Within DFT-r2SCAN, Ga2AsP(001) covered by Li is found to have an interfacial energy of -2.69 J/m^2.

Fd-3m Bi2Ru2O7(110) on R3m GeTe(11-20) was studied in r²SCAN+rVV10 (remark: this method failed a lab check: work of separation), where its interface separation energy equals 0.885 J/m^2.

Within r²SCAN+rVV10, Si3N4(10-10) (P6_3/m) covered by LuMg(100) (Pm-3m) (remark: this method failed a lab check: work of separation) is found to have an interface separation energy of 3.44 J/m^2.

Within r²SCAN+rVV10, Cu2GeS3(010) (Cc) covered by SrMg(110) (Pm-3m) (remark: this method failed a lab check: work of separation) is found to have an interface separation energy of 1.81 J/m^2.

Within r²SCAN+rVV10 with HSE06 band edges, CuAlO2(10-10) (P6_3/mmc) with a LaGa2(10-11) (P6/mmm) overlayer (remark: this method failed a lab check: a barrier's change between two metals on one substrate) is found to have an E_c − E_F at the interface of 1.07 eV and an E_F − E_v at the interface of 2.43 eV.

Within DFT-r2SCAN, CdS(10-10) covered by Be is found to have an interfacial energy of 0.519 J/m^2.

Pd(001) on WO3(−101) (monoclinic tungsten trioxide structure) was studied in r²SCAN+rVV10 (remark: this method failed a lab check: a work of adhesion's change between two substrates), where its work of interfacial separation per unit area equals 0.650 J/m^2, its work of adhesion (limited to the metal's work of cohesion) equals 0.648 J/m^2 and its contact angle equals 134 deg.

YF3(010) (Pnma)/GeTe(100) (Fm-3m) was studied in r²SCAN+rVV10 with HSE06 band edges, where its hole barrier from YF3 into GeTe equals -6.72 eV and its electron barrier from GeTe into YF3 equals 3.32 eV.

Bi2GeO5(100) (Cmc2_1)/Cu3TaS4(100) (P-43m) was studied in r²SCAN+rVV10 with HSE06 band edges, where its hole barrier from Bi2GeO5 into Cu3TaS4 equals -2.25 eV and its electron barrier from Cu3TaS4 into Bi2GeO5 equals -1.56 eV.

P-3m1 Ta2C(0001) on P2/c YTaO4(001) was studied in r²SCAN+rVV10, where its minimum distance across the interface d_min equals 2.05 Å and its interface dipole barrier equals 1.06 eV.

Within r²SCAN+rVV10, Cu(111) (Fm-3m) covered by LaB6(111) (Pm-3m) is found to have an interface separation energy of 2.18 J/m^2, a minimum distance across the interface d_min of 2.05 Å and a Φ(LaB6) − Φ(Cu) of -1.01 eV.

BN(110) (F-43m) covered by YZn(110) (Pm-3m) was studied in r²SCAN+rVV10 (remark: this method failed a lab check: work of separation), where its interface separation energy equals 1.54 J/m^2.